Within ωB97M-V//r2SCAN+rVV10, the etch reaction 1/2 Al2O3(s) + 3 HCl(g) + TMEDA(g) → AlCl3(TMEDA)(g) + 1.5 H2O(g) (TMEDA = tetramethylethylenediamine) of bulk Al2O3 crystal (space group R-3c) (remark: only r2SCAN+rVV10 has a lab check's verdict) is found to have a ΔE_rxn per atom removed (overall reaction) of -0.36 eV.
Within r2SCAN+rVV10, wurtzite Al0.67Sc0.33N with Zn on 2.08% of the cation sites and O on 2.08% of the anion sites (stress-free, one quasi-random Al31Sc16ZnN47O cell) is found to have a c-axis longitudinal speed of sound under open-circuit conditions of 8.67 km s⁻¹.